{"formula": "Al(111) (clean surface)", "case": "ordered monolayer of the phosphonic acid C18H39O3P (R-PO(OH)2 → RPO3H* + ½ H2, R = octadecyl), surface density 3.63 molecules per nm², 1 in each cell", "xc": "r2SCAN+rVV10 on rev-vdW-DF2 geometries", "remark": "not checked against measurements", "work function of the unfunctionalized surface [eV]": 4.17}
{"formula": "bare (110)-oriented GaAs substrate", "case": "etch step CH2F2(g) → CH2F (on 1 As) + F (on 1 Ga) (CH2F2 breaking its C-F bond), 1.35 nm² supercell", "xc": "r2SCAN+rVV10", "zero-point energy term ΔZPE in the reaction barrier from the adsorbed state [eV]": -0.05, "ZPE correction to ETS (referenced to the separated reactants) [eV]": -0.03, "ZPE correction to E_ads (before reaction) [eV]": 0.02, "zero-point term in the energy of reaction, referenced to the separated reactants [eV]": -0.03}
{"formula": "regular near-interface Si–Si bond in SiO2/Si(001) model 3", "case": "1.6 Å into the Si from interface 1, total charge 0, reaction: Si-Si + H2S → Si-SH + H-Si", "xc": "RPBE", "remark": "one path at one site in one model; an end point may not be fully relaxed; the products have a lower arrangement; not checked against measurements", "final-state energy, EFS, with the bare neutral site and H2S in the gas phase as the energy zero [eV]": 2.72}
{"formula": "non-crystalline In–Ga–Zn oxide with [In]:[Ga]:[Zn] = 2:3:1", "case": "O atom (bonded to 1 In and 2 Ga at 1.85 to 2.21 Å), pristine structure from quench run 8", "xc": "HSE06 on r2SCAN geometries", "remark": "such values missed their lab check; a learned potential made the glass", "¹⁷O quadrupolar coupling constant C_Q [MHz]": 4.13}
{"formula": "aqueous cleavage of the Ti-N bond of Ti(OH)3-NHTi(OH)3 (a cluster model of the oxidised surface of a nitride of Ti) by oxalic acid", "case": "3 additional explicit water molecules, 1 M etchant, pathway in which the metal first binds the incoming group", "xc": "ωB97M-V/SMD//B3LYP-D4", "remark": "this method missed its lab check; includes the metal's uptake of water; the metal may hold too few waters; forms with a further bridge, which can be much lower, were left out", "electronic energy of the product complex relative to the isolated reactants [kJ/mol]": -242.2}
{"formula": "anatase polymorph of TiO2 with 2 In and 1 W incorporated substitutionally at Ti sites for every 16 formula units", "case": "minimum-energy configuration among those examined, symmetry C2, at zero applied stress, ideal anatase axes ordered a ≤ b", "xc": "r2SCAN+rVV10", "remark": "not checked against measurements", "cell length a [Å]": 3.808, "b-axis length [Å]": 3.808, "c [Å]": 9.765, "Vf.u. [Å^3]": 35.40, "maximum deviation from 90° of the angles between lattice vectors [degrees]": 0.1}
{"formula": "the aqueous cleavage of the Si-O bond of Si(OH)3-OGa(OH)2(H2O) (a cluster model of a silicate of Ga) by HF", "case": "3 further explicit waters, etchant at 1 mol/L, associative path", "xc": "B3LYP-D4/C-PCM", "remark": "this method missed its lab check; the metal has fewer neighbors than in many solids, so may react far more easily than its film; the metal may hold too few waters; forms with a further bridge, which can be much lower, were left out", "G(top) − G(bottom) at 25 °C for the two points that set the ωB97M-V barrier [kJ/mol]": 53.6}
{"formula": "the gas-phase ligand exchange AlH(CH3)2 + Si(CH3)3(N(CH3)2) → Al(N(CH3)2)(CH3)2 + SiH(CH3)3", "xc": "ωB97X-D3(BJ)", "entropy of reaction at 298 K and 1 bar [J/(mol K)]": -17.3, "zero-point energy correction to the reaction enthalpy [kJ/mol]": 5.7}
{"formula": "an O vacancy near the interface of HfO2 on GaN(0001)", "case": "3.7 Å into the amorphous HfO2 from interface 1, the Ga face, (0001), of GaN against HfO2, at a site bonded to 3 Hf", "xc": "TASK", "remark": "one site in one model; one charge is only metastable; the glass itself may hold the carrier; includes a wider rearrangement of the stack; not converged with the cell's size; a lower structure may be missing; the same calculation in HSE06 missed its lab check", "+2/+1 trap level above the GaN valence band edge [eV]": 3.51}
{"formula": "gaseous PO2I", "case": "name: iododioxophosphorus", "xc": "binary-encounter-Bethe (BEB) theory on G0W0 levels//ωB97X-D3(BJ)", "remark": "not checked against measurements", "Maxwellian electron-impact ionization rate coefficient at Te = 2 eV [m³/s]": 1.8e-16, "Maxwellian electron-impact ionization rate coefficient at Te = 3 eV [m³/s]": 1.7e-15, "Maxwellian electron-impact ionization rate coefficient at Te = 5 eV [m³/s]": 1.2e-14, "Maxwellian electron-impact ionization rate coefficient at Te = 10 eV [m³/s]": 6.8e-14}
{"formula": "Rh_Si in NiSi(111) (Ni/Si-terminated, site depth 0.3 Å)", "case": "rhodium atom shifts off its nominal site on relaxing, crystal axes b < a < c", "xc": "r2SCAN+rVV10 on rescaled rev-vdW-DF2 geometries", "remark": "the same calculation in rev-vdW-DF2 missed its lab check on pure metals; a host atom moved far off its site", "formation energy of substitutional Rh on the Si site (referenced to the elemental solids) [eV]": 0.84, "seg. energy (ref. like site at depth 4.9 Å, negative favors this site) [eV]": -0.93}
{"formula": "I adsorbed on clean Si(100)-p(2×2) with tilted dimers, 5.1 atoms/nm²", "case": "surface unit cell of 1.18 nm²", "xc": "HSE06//r2SCAN+rVV10", "remark": "r2SCAN+rVV10 missed its lab check on level shifts", "valence band edge of the top half of the slab, referenced to the vacuum level [eV]": -5.79, "LUMO energy of the top half of the slab with respect to the vacuum level [eV]": -4.41}